{"formula": "NaH2I", "sg": "Pmmn", "xc": "r2SCAN shifted to the HSE06 gap with spin–orbit coupling", "refractive index n along [100] at λ = 589 nm": 1.70, "RI at 589 nm (along b)": 1.72, "refractive index n in the crystallographic c direction at λ = 589 nm": 1.65}
{"formula": "Na3YPu2Te6", "sg": "C2/m", "xc": "r2SCAN+rVV10 shifted to the HSE06 gap", "refractive index n for 589 nm light polarised normal to (001)": 2.59, "refractive index n along [100] at λ = 589 nm": 2.92, "RI at 589 nm (along b)": 3.06}
{"formula": "KHSeO3", "sg": "P-1", "xc": "r2SCAN shifted to the HSE06 gap", "index of refraction at 589 nm for light polarized 16° from the c-axis": 1.66, "index of refraction at 589 nm along a principal axis tilted 45° from a": 1.75, "index of refraction at 589 nm along a principal axis tilted 28° from b": 1.79}
{"formula": "C5H11N", "sg": "P2_1/c", "xc": "r2SCAN+rVV10 shifted to the HSE06 gap", "RI at 589 nm (along b)": 1.60, "refractive index n in the crystallographic c direction at λ = 589 nm": 1.60, "index of refraction for 589 nm light polarized perpendicular to the bc-plane": 1.62}
{"formula": "Ce(HPO3)2", "sg": "P-3m1", "xc": "r2SCAN+rVV10 shifted to the HSE06 gap", "RI at 589 nm (polarization ⊥ c)": 1.89, "refractive index n in the crystallographic c direction at λ = 589 nm": 1.75}
{"formula": "C6H10Br2HgN2S4", "sg": "P-1", "xc": "r2SCAN+rVV10 shifted to the HSE06 gap", "index of refraction at 589 nm along a principal axis tilted 28° from a": 1.82, "index of refraction at 589 nm along a principal axis tilted 43° from b": 2.07, "index of refraction at 589 nm along a principal axis tilted 47° from b": 2.13}
{"formula": "Cu2NiSnO4", "sg": "P2/m", "xc": "r2SCAN+U shifted to the HSE06 gap", "refractive index n for 589 nm light polarised normal to (001)": 2.13, "RI at 589 nm (along b)": 2.37, "refractive index n along [100] at λ = 589 nm": 2.40}
{"formula": "Sr2InRh3O8", "sg": "R3m", "xc": "r2SCAN shifted to the HSE06 gap", "RI at 589 nm (polarization ⊥ c)": 2.38, "refractive index n in the crystallographic c direction at λ = 589 nm": 2.10}
{"formula": "C9H13AgBr2N4S", "sg": "P-1", "xc": "r2SCAN+rVV10 shifted to the HSE06 gap", "index of refraction at 589 nm for light polarized 35° from the c-axis": 1.72, "refractive index at 589 nm nearly normal to the ac plane": 1.81, "index of refraction at 589 nm along a principal axis tilted 15° from a": 1.92}
{"formula": "EuBrCl", "sg": "Pnma", "xc": "r2SCAN+rVV10 shifted to the HSE06 gap", "refractive index n along [100] at λ = 589 nm": 1.95, "RI at 589 nm (along b)": 1.96, "refractive index n in the crystallographic c direction at λ = 589 nm": 1.94}
{"formula": "NaCo2TeO6", "sg": "R3", "xc": "r2SCAN+U shifted to the HSE06 gap", "RI at 589 nm (polarization ⊥ c)": 2.16, "refractive index n in the crystallographic c direction at λ = 589 nm": 2.05}
{"formula": "Mn2VI6", "sg": "C2/m", "xc": "r2SCAN+U+rVV10 shifted to the HSE06 gap", "index of refraction at 589 nm for light polarized 36° from the c-axis": 2.20, "RI at 589 nm (along b)": 2.28, "index of refraction at 589 nm along a principal axis tilted 50° from a": 2.28}
{"formula": "Ac2N2Te", "sg": "C2/c", "xc": "r2SCAN shifted to the HSE06 gap", "index of refraction at 589 nm approximately perpendicular to the bc-plane": 3.00, "RI at 589 nm (along b)": 3.02, "index of refraction at 589 nm for light polarized 7° from the c-axis": 3.13}
{"formula": "BaGeS3", "sg": "P2_1/c", "xc": "r2SCAN+rVV10 shifted to the HSE06 gap", "index of refraction for 589 nm light polarized perpendicular to the bc-plane": 2.28, "RI at 589 nm (along b)": 2.32, "refractive index n in the crystallographic c direction at λ = 589 nm": 2.45}
{"formula": "Ba2Ca2BiSbO", "sg": "I4mm", "xc": "r2SCAN shifted to the HSE06 gap with spin–orbit coupling", "RI at 589 nm (polarization ⊥ c)": 3.37, "refractive index n in the crystallographic c direction at λ = 589 nm": 3.48}
{"formula": "C7H6FNS", "sg": "P-1", "xc": "r2SCAN+rVV10 shifted to the HSE06 gap", "index of refraction at 589 nm along a principal axis tilted 18° from a": 1.66, "index of refraction at 589 nm along a principal axis tilted 41° from b": 2.04, "index of refraction at 589 nm for light polarized 47° from the c-axis": 2.19}
{"formula": "Ba2Ca2Cu3HgO8", "sg": "P4/mmm", "xc": "r2SCAN shifted to the HSE06 gap", "RI at 589 nm (polarization ⊥ c)": 3.37, "refractive index n in the crystallographic c direction at λ = 589 nm": 2.24}
{"formula": "AgF2", "sg": "Cmce", "xc": "r2SCAN+rVV10 shifted to the HSE06 gap", "refractive index n along [100] at λ = 589 nm": 2.81, "RI at 589 nm (along b)": 1.77, "refractive index n in the crystallographic c direction at λ = 589 nm": 2.65}
{"formula": "NaBaNiH3", "sg": "P6_3/mmc", "xc": "r2SCAN shifted to the HSE06 gap", "RI at 589 nm (polarization ⊥ c)": 2.59, "refractive index n in the crystallographic c direction at λ = 589 nm": 3.59}
{"formula": "Ca2Zn7F18", "sg": "P-1", "xc": "r2SCAN shifted to the HSE06 gap", "index of refraction at 589 nm for light polarized 26° from the c-axis": 1.50, "index of refraction at 589 nm along a principal axis tilted 41° from b": 1.50, "index of refraction at 589 nm along a principal axis tilted 18° from a": 1.51}
{"formula": "CaCuCrTe3", "sg": "P21/m", "xc": "r2SCAN+rVV10 shifted to the HSE06 gap", "index of refraction at 589 nm along a principal axis tilted 35° from a": 3.14, "RI at 589 nm (along b)": 3.40, "index of refraction at 589 nm for light polarized 48° from the c-axis": 3.91}
{"formula": "Ba3CeMn2O9", "sg": "P-3m1", "xc": "r2SCAN+U shifted to the HSE06 gap", "RI at 589 nm (polarization ⊥ c)": 2.55, "refractive index n in the crystallographic c direction at λ = 589 nm": 2.59}
{"formula": "C9H8MnO8", "sg": "P-1", "xc": "r2SCAN+rVV10 shifted to the HSE06 gap", "index of refraction at 589 nm along a principal axis tilted 21° from a": 1.61, "index of refraction at 589 nm along a principal axis tilted 21° from b": 1.84, "index of refraction at 589 nm for light polarized 22° from the c-axis": 1.95}
{"formula": "Co3VSe4", "sg": "R3m", "xc": "r2SCAN shifted to the HSE06 gap", "RI at 589 nm (polarization ⊥ c)": 3.94, "refractive index n in the crystallographic c direction at λ = 589 nm": 3.48}
{"formula": "CaO2", "sg": "C2/c", "xc": "r2SCAN shifted to the HSE06 gap", "refractive index n for 589 nm light polarised almost normal to the a–b plane": 1.68, "RI at 589 nm (along b)": 1.73, "index of refraction at 589 nm along a principal axis tilted 3° from a": 1.88, "measured": "CaO2 (tetragonal, I4/mmm): refractive index 1.895 (at 589 nm)"}
{"formula": "Sn5Se4", "sg": "P21/c", "xc": "r2SCAN+rVV10 shifted to the HSE06 gap", "index of refraction at 589 nm approximately perpendicular to the bc-plane": 3.76, "RI at 589 nm (along b)": 3.78, "index of refraction at 589 nm for light polarized 8° from the c-axis": 3.62}
{"formula": "CuInSb2S5", "sg": "Cmc21", "xc": "r2SCAN shifted to the HSE06 gap", "refractive index n along [100] at λ = 589 nm": 4.35, "RI at 589 nm (along b)": 4.13, "refractive index n in the crystallographic c direction at λ = 589 nm": 3.84}
{"formula": "Rb3Cu3P2", "sg": "R-3m", "xc": "r2SCAN+rVV10 shifted to the HSE06 gap", "RI at 589 nm (polarization ⊥ c)": 3.15, "refractive index n in the crystallographic c direction at λ = 589 nm": 2.70}
{"formula": "(NO2)RhF6", "sg": "P2/m", "xc": "r2SCAN+rVV10 shifted to the HSE06 gap", "RI at 589 nm (along b)": 1.81, "index of refraction at 589 nm for light polarized 4° from the c-axis": 1.97, "index of refraction at 589 nm approximately perpendicular to the bc-plane": 4.27}
{"formula": "ZnCrO(PO4)", "sg": "C2/c", "xc": "r2SCAN+U shifted to the HSE06 gap", "index of refraction for 589 nm light polarized perpendicular to the bc-plane": 1.76, "RI at 589 nm (along b)": 1.85, "refractive index n in the crystallographic c direction at λ = 589 nm": 1.90}
{"formula": "Nb3SI3Br4", "sg": "P3m1", "xc": "r2SCAN+rVV10 shifted to the HSE06 gap", "RI at 589 nm (polarization ⊥ c)": 2.64, "refractive index n in the crystallographic c direction at λ = 589 nm": 2.99}
{"formula": "Rb4AsH", "sg": "C2/c", "xc": "r2SCAN+rVV10 shifted to the HSE06 gap", "refractive index n in the crystallographic c direction at λ = 589 nm": 1.96, "RI at 589 nm (along b)": 2.05, "index of refraction for 589 nm light polarized perpendicular to the bc-plane": 2.53}